Computed values

Within PET-OMAD-S (machine-learned potential), the (001) surface of SnO2 (Fd-3m) (6.7 Å film) is found to have a specific surface energy of 0.93 J/m2.
The (100) surface of TaSn2 (Fddd) (8.4 Å film) was studied in r2SCAN meta-GGA, where its calculated electronic band gap equals 0.00 eV.
Within BEEF-vdW, a cadmium dopant on a bismuth site in bismuth indate (No. 62) (1 in every 8 substituted) is found to have a total spin moment per cell of 0.927 Bohr magnetons and a maximum local spin moment of 0.051 Bohr magnetons.
Within GGA-PBEsol, a neutral Rb vacancy (8-fold site) in Rb3AlF6 (I4/m) (30-atom cell) is found to have a calculated largest spacing between adjacent energy levels near the Fermi level of 6.579 eV and a calculated gap between the highest occupied and lowest unoccupied levels of 0.000 eV.
A zinc dopant on a vanadium site in TaV₂ Laves phase (No. 227) (1 in every 16 substituted) was studied in r2SCAN meta-GGA, where its near-Fermi-level density of states (DOS, window half-width ≈ 0.4 eV) equals 0.887 states/eV per atom.
Ge3As2P (C2/m) was studied in HSEsol, where its calculated electronic band gap equals 1.06 eV.
An indium dopant on a germanium site (next to 1 Ge, 4 Si, 1 V and 4 W) in VW₂Ge₃Si₃ (No. 107) (1 in every 12 substituted) was studied in GGA-PBEsol, where its near-Fermi-level density of states (DOS, window half-width ≈ 0.4 eV) equals 0.304 states/eV per atom.
A slab cut parallel to the (110) plane of VPt₈ (~12 Å thick, outermost Pt replaced by Pd) was studied in HSE06 hybrid DFT, where its near-Fermi-level density of states (DOS, window half-width ≈ 0.2 eV) equals 0.774 states/eV per atom.
In the lab, Ba (Im-3m) shows a work function of 2.5 eV (approximate value, photoelectric). Within DFT-LDA, a hexagonal close-packed barium(101̄0) slab (7.5-Å-thick slab) is found to have a vacuum work function of 2.67 eV.
a full-Heusler ScPd₂Pb(110) slab (4.7-Å-thick slab) was studied in r2SCAN meta-GGA, where its nearest-neighbor distance averaged over all atoms equals 2.693 angstrom, its geometric slab thickness excluding atomic radii equals 2.900 angstrom and its closest atom–atom distance equals 2.627 angstrom.
Within r2SCAN meta-GGA, a phosphorus dopant on a sulfur site (site 1 of 2) in Ba₂CaB₂S₆ (No. 12) (1 in every 18 substituted) is found to have a calculated largest spacing between adjacent energy levels near the Fermi level of 1.302 eV and a calculated gap between the highest occupied and lowest unoccupied levels of 1.302 eV.
The (100) surface of ZrMn2B2 (I4/mmm) (11.8 Å film) was studied in HSE06 hybrid DFT (remark: doubtful: it includes the strain energy of another functional's geometry), where its specific surface energy equals 1.90 J/m2.
Within GGA-PBEsol, a MnPd₃Ga₂(110) slab (No. 123) (6.6-Å-thick slab) is found to have a net magnetic moment μ of 0.75 μB/atom.
Within HSE06+D3(BJ), Ni substituting for Mo in 2H-MoSe2 (P63/mmc) (1 in 8) is found to have an energy of substitution of 4.27 eV.
Within PET-OMat-S (machine-learned potential), ZrNiSi (No. 129) is found to have an incompressibility of 152 GPa.
Within r2SCAN meta-GGA, Ti₄Nb₄Zn (No. 139) is found to have a cell volume per atom of 16.9 Å³/atom.
a Cu₂SnTe₃(010) slab (No. 44) (6.4-Å-thick slab) was studied in PET-OMat-S (machine-learned potential), where its specific surface energy equals 0.27 J/m2.
Within r2SCAN meta-GGA, a sheet of MoReS3Te (Pm) (1 layer) (remark: doubtful) is found to have a vacuum work function of 3.90 eV.
Within HSE06 hybrid DFT, a lithium dopant on a silver site in La₅Ag₂Sb (No. 140) (1 in every 8 substituted) is found to have a near-Fermi-level density of states (DOS, window half-width ≈ 0.4 eV) of 0.926 states/eV per atom.
NbVAl₆ (No. 123) was studied in AM05, where its near-Fermi-level density of states (DOS, window half-width ≈ 0.4 eV) equals 0.242 states/eV per atom.
The (001) surface of Co2PtNi2 (C2/m) (4.0 Å film) was studied in HSE06 hybrid DFT (remark: doubtful: the run may have ended in a false, metastable or unconverged electronic or spin state), where its net magnetic moment μ equals 1.31 μB/atom.
MgPtPdAl (No. 216) was studied in r2SCAN meta-GGA, where its cell volume per atom equals 14.8 Å³/atom.
Within PET-OMat-S (machine-learned potential), Cs₂NbBr₂I₄ (No. 12) is found to have a minimum optical phonon frequency ω_min at the Γ point (imaginary modes negative) of 14.45 cm^-1.
a Sc₃Ru₂Au(101) slab (No. 123) (12.3-Å-thick slab) was studied in HSE06 hybrid DFT, where its near-Fermi-level density of states (DOS, window half-width ≈ 0.2 eV) equals 0.387 states/eV per atom.
Si substituting for Ga in La2GaAl5 (Amm2) (1 in 4) was studied in GGA-PBEsol, where its near-Fermi-level density of states (DOS, window half-width ≈ 0.4 eV) equals 0.335 states/eV per atom.
An antimony dopant on a sulfur site in Cu₂InBS₄ (No. 82) (1 in every 20 substituted) was studied in PBE0 (remark: doubtful), where its calculated largest spacing between adjacent energy levels near the Fermi level equals 1.447 eV.
Within vdW-DF2, a Sc₄AgCu₂Ga(101̄0) slab (No. 166) (6.7-Å-thick slab) is found to have a near-Fermi-level density of states (DOS, window half-width ≈ 0.2 eV) of 1.024 states/eV per atom.
a CaYRh₂(110) slab (No. 123) (4.8-Å-thick slab) was studied in HSE06 hybrid DFT, where its calculated electronic band gap equals 0.00 eV.
an Au₆Sn₂Bi(001) slab (No. 15) (7.0-Å-thick slab) was studied in r2SCAN meta-GGA, where its vacuum work function equals 4.34 eV.
Within GGA-PBEsol, a ruthenium dopant on a vanadium site in L12 VCo₃ (1 in every 8 substituted) is found to have a near-Fermi-level density of states (DOS, window half-width ≈ 0.4 eV) of 1.096 states/eV per atom.
ZnGaNO (No. 26) was studied in r2SCAN meta-GGA, where its calculated electronic band gap equals 1.64 eV.
Within HSE06 hybrid DFT, a neutral vacancy on the lead sublattice (site 2 of 2) in Mg₂Pb₃S₅ (No. 12) (40 atoms/cell) is found to have a calculated largest spacing between adjacent energy levels near the Fermi level of 0.724 eV and a calculated gap between the highest occupied and lowest unoccupied levels of 0.000 eV.